First-principles data

Co3Ag [Pm-3m]
functional: DFT (PBE)
mean atomic volume: 12.6 Å³ per atom

HfSnS₂Se₂ [P2/m, No. 10], sheet, 2-layer slab
functional: PET-OMAD-S+D3(BJ) (machine-learned potential)
cleavage energy Ecl: 0.60 J/m²

hcp Tc [P63/mmc], (10-10) surface, 7.1 Å film
functional: DFT (PBEsol)
workfunction: 4.59 eV
observed: Tc (P63/mmc): work function = 4.58 eV (polycrystal)

OsCoSb₄ [P2/m, No. 10], (110) facet, 8.5 Å slab
functional: DFT-LDA
mean nearest-neighbor separation: 2.474 angstrom
vertical distance between the film's topmost and bottommost nuclei: 6.560 angstrom
minimum atomic pair distance r_min: 2.440 angstrom

RuPdGe₂ [P2₁, No. 4], (100) facet, 9.8 Å slab
functional: DFT (PBE)
EA: 4.35 eV

BaLa2HfO6 [P21/c]
functional: SevenNet-l3i5+D3(BJ) (machine-learned potential)
K0: 108 GPa

PtAu2Cu9 [P-3m1], (0001) surface, 6.4 Å film
functional: DFT (PBEsol)
remark: doubtful
near-Fermi-level density of states (DOS, window half-width ≈ 0.2 eV): 0.467 states/eV per atom

ordered Cd₀.₂₅Hg₀.₇₅Te [P4̄3m, No. 215]
functional: r2SCAN meta-GGA
K0: 40 GPa

SrMnSbF [P4/nmm, No. 129], Zn(Mn), on 1 of 8 sublattice sites
functional: DFT (PBEsol)
net spin magnetic moment per cell: 4.999 μB
largest local spin magnetic moment μ_spin: 3.620 μB

Li₃OCl [Pm3̄m, No. 221], F(O), on 1 of 8 sublattice sites
functional: r²SCAN+rVV10
remark: doubtful: the moment doesn't fit the electron count, so bands are partly filled on this k-mesh
net spin magnetic moment per cell: 0.629 μB
largest local spin magnetic moment μ_spin: 0.004 μB

Zn₃SSeTe [P3m1, No. 156], Zn(Te)⁰, simulation box of 24 atoms
functional: HSE06@PBE
remark: doubtful: differences from other cells or methods may come from unequal k-meshes, smearings or other settings
calculated largest Eg near the Fermi energy: 1.058 eV

MnBi₂Se₂Te₂ [R3̄m, No. 166]
functional: PW91
orientationally averaged effective hole mass (harmonic average): 0.283 m₀
largest local spin magnetic moment μ_spin: 4.459 μB